Simulation summary

According to revTPSS, HfZrTi6O16 (P1) (remark: doubtful: it includes the strain energy of another functional's geometry) has a formation energy referenced to the Cm phases of HfTi3O8 and ZrTi3O8 of 0.021 meV/atom.

At the PBEsol level, a neutral scandium monovacancy (V(Sc)) in B1 Ru1 Sc1 (P31m) (periodic cell with 27 atoms) shows an electronic density of states near the Fermi level (within about 0.4 eV) of 0.617 states/eV per atom.

According to PBE+D3(BJ), a sheet of Ge3S2Se3Te has an electronic density of states near the Fermi level (within about 0.4 eV) of 0.270 states/eV per atom.

At the PET-OMat-S (machine-learned potential) level, Hf1 Nb2 O8 W1 (Pmmm) shows a volume per atom of 12.5 Å^3/atom.